Calculated properties

Formula, Symmetry, Case, Theory, Remark, Result, observed
Al3NbPd6Ta2, No. 65, -, PBEsol, -, polycrystalline longitudinal elastic wave velocity vl 5.289 km s⁻¹; isotropic aggregate VS 2.706 km s⁻¹; elastic-constant Debye temperature TD 367.1 K, -
LuMnNO, P4/mmm, -, PBEsol+DMFT, not the ground state, long-time d-shell moment in the paramagnet (maximum over sites) 4.780 μ_B; maximum instantaneous local moment of a d shell 4.803 μ_B, -
AsGa4P2Sb, No. 156, under uniaxial strain of -2% in the [1-100] direction, HSE06, -, calculated band-gap energy 0.2 eV, -
NiRu5, No. 187, at 10 GPa, HSEsol, -, electronic DOS in a window of about ±0.2 eV centered on the Fermi energy 0.638 states/eV per atom, -
Cd4S3Te, No. 8, under uniaxial strain of -0.5% in the [100] direction, HSE06, -, maximum first-shell S–neighbour separation r_max 2.608 Å; mean lateral strain ε_lat 0.172 %, -
ScPdGa5, P4/mmm, -, MS1, -, atomic volume 17 A^3/atom, -
15R-SiC, R3m, at 5 GPa, r2SCAN, without LO-TO splitting, maximum zone-center phonon frequency (no LO-TO splitting) 967 cm^-1, "SiC (15R, R3m) at ambient pressure: highest zone-centre phonon = 965 cm⁻¹ (Raman)"
RbKNaSb, F-43m, -, RPA@r2SCAN, doubtful: it includes the strain energy of another functional's geometry, formation energy -0.5 eV/atom, -
Cd2HgSSe2, P3m1, -, N12, -, elastic stiffness constant C44 14.33 GPa; Hill-averaged Poisson ratio 0.354; polycrystalline longitudinal elastic wave velocity vl 3.433 km s⁻¹; isotropic aggregate VS 1.631 km s⁻¹; elastic-constant Debye temperature TD 180.9 K, -
BCK, No. 194, -, PBEsol, without LO-TO splitting, maximum zone-center phonon frequency (no LO-TO splitting) 954 cm^-1, -
Cu2SrTe2, No. 139, -, r2SCAN+D4, doubtful: it includes the strain energy of another functional's geometry, formation energy -0.7 eV/atom, -
MgN2Zr, No. 166, "ε_biax = +2% in the (0001) plane, all other strains zero", LC-ωPBE, -, calculated Eg^dir 8.225 eV, -